Simulation summary

## MgTe(10-10)/TeO2(100)
r2SCAN+rVV10 results
work of separation per unit area: 1.05 J/m2
shortest film–substrate distance: 2.01 Å
dipole potential step across the interface: 1.32 eV

## vertical MgI2/GaGeTe heterostructure of monolayers
HSE06 with r2SCAN's spin-orbit shift results
theoretical energy gap of the bottom layer: 1.58 eV
theoretical energy gap of the top layer: 4.25 eV

## tetragonal Nb5Te4 [I4/m, no. 87]
r²SCAN results
theoretical energy band gap: 0.00 eV

## BaZnO2(0001)/CaPtF6(01-12)
r2SCAN+rVV10 results
work of separation per unit area: 1.03 J/m2
shortest film–substrate distance: 2.21 Å
dipole potential step across the interface: -2.20 eV

## Mg2NF(001)/KMnF3(100)
r2SCAN+rVV10 results
work of separation per unit area: 1.83 J/m2
shortest film–substrate distance: 2.02 Å
dipole potential step across the interface: -0.579 eV

## Fe2B(001)/SrO(100)
r2SCAN+rVV10 results
shortest film–substrate distance: 1.49 Å
dipole potential step across the interface: 4.77 eV

## Fm-3m BaO(100) on F-43m VFeSb(100), fit 2
r2SCAN+rVV10 results
work of separation per unit area: 1.73 J/m2
shortest film–substrate distance: 1.81 Å
dipole potential step across the interface: -1.98 eV

## NiAs(10-10) on a ZnAl2S4(110) substrate
r2SCAN+rVV10 with HSE06 band edges results
remark: this method failed a lab check: a barrier's change between two metals on one substrate
electron Schottky barrier: 1.25 eV
hole Schottky barrier: 2.17 eV

## Mg(0001)/Hf2S(10-10)
r2SCAN+rVV10 results
work of separation per unit area: 1.59 J/m2
shortest film–substrate distance: 2.37 Å
CPD: -0.417 eV

## BaTiF6(11-20) deposited on Ba2ZnAs2(010)
r2SCAN+rVV10 with HSE06 band edges results
VBM of the film relative to the substrate: -6.13 eV
CBM of the film relative to the substrate: -0.611 eV

## BeO(11-20) deposited on Te2O5(10-1), coincidence cell 3
r2SCAN+rVV10 with HSE06 band edges results
VBM of the film relative to the substrate: 0.222 eV
CBM of the film relative to the substrate: 6.48 eV

## tetragonal bismuth copper oxytelluride [P4/nmm, no. 129]
GGA-PBEsol results
shear modulus: 27 GPa
tensile modulus: 74 GPa

## NbAs2(20-1)/CaMg2N2(10-11)
r2SCAN+rVV10 results
remark: this method failed a lab check: work of separation
work of separation per unit area: 0.896 J/m2

## R-3m LiCoO2(10-14) on Cm InGa3N4(010) [wurtzite (11-20)]
r2SCAN+rVV10 results
work of separation per unit area: 1.31 J/m2
shortest film–substrate distance: 1.93 Å
dipole potential step across the interface: -0.308 eV

## Si1−xGex (x = 0.78125)/Si1−xGex (x = 0.25), strained to Si0.9375Ge0.0625 (001)
HSE06+SOC results
CBM of the second layer relative to the first layer: -0.209 eV
VBM of the first layer relative to the second layer: 0.555 eV
theoretical energy gap of the first layer: 0.619 eV
theoretical energy gap of the second layer: 0.964 eV

## β-Al0.25In0.5Ga1.25O3/β-Al0.25Ga1.75O3 on β-Ga2O3(010)
a dielectric-dependent hybrid+SOC results
CBM of the second layer relative to the first layer: 0.536 eV
theoretical energy gap of the first layer: 4.58 eV
theoretical energy gap of the second layer: 5.24 eV

## CaMgC2O6(10-14) deposited on AgI(111)A, coincidence cell 2
r2SCAN+rVV10 with HSE06 band edges results
VBM of the film relative to the substrate: -2.29 eV
CBM of the film relative to the substrate: 2.63 eV

## NaInS2(10-14)/Ba2ZnBi2(011)
r2SCAN+rVV10 results
work of separation per unit area: 0.491 J/m2
shortest film–substrate distance: 2.66 Å
dipole potential step across the interface: -0.195 eV

## Sb2Te2Se(0001) deposited on BaF2(111)
r2SCAN+rVV10 with HSE06 band edges results
VBM of the film relative to the substrate: 4.12 eV
CBM of the film relative to the substrate: -4.51 eV

## In0.125Al0.8125Ga0.0625Sb/In0.25Ga0.75As0.5625Sb0.4375, strained to InAs (001)
HSE06+SOC results
CBM of the second layer relative to the first layer: -0.976 eV
VBM of the first layer relative to the second layer: -0.0702 eV
theoretical energy gap of the first layer: 1.28 eV
theoretical energy gap of the second layer: 0.236 eV

## Cu(001)/Al-terminated 312 MAX-type Ti3AlC2(0001)
r2SCAN+rVV10 results
interface separation energy: 3.41 J/m2
work of adhesion W_ad (at most 2γ_metal): 3.41 J/m2
Young–Dupré contact angle: 46.6 deg
interface distance d_int: 1.86 Å

## RuSe2(100)/NaBr(100)
r2SCAN+rVV10 results
work of separation per unit area: 0.519 J/m2
shortest film–substrate distance: 2.90 Å
dipole potential step across the interface: 0.855 eV

## Ta5Si3(110)/PbSe(110)
r2SCAN+rVV10 results
shortest film–substrate distance: 2.58 Å
dipole potential step across the interface: -0.0527 eV

## Tl(0001)/anti-CdI2-type Ta2C(0001)
r2SCAN+rVV10 results
interface separation energy: 2.21 J/m2
work of adhesion W_ad (at most 2γ_metal): 0.938 J/m2
Young–Dupré contact angle: 0 deg
interface distance d_int: 2.52 Å